First-principles data

Formula  Symmetry  System  Functional  Remark  Top optical phonon [cm-1]
tetragonal Ti2Y2GeSi  P4mm  -  PET-OMat-S (machine-learned potential)  without LO-TO splitting  291
hexagonal Sn2InNi3  P6/mmm  (0001) in-plane biaxial strain of +3%  PBEsol  without LO-TO splitting  249
cubic AlIrNb6  Pm-3  -  PET-OMat-S (machine-learned potential)  without LO-TO splitting  287
hexagonal InTi5  P-62m  (0001) in-plane biaxial strain of -1%  HSE06  without LO-TO splitting  282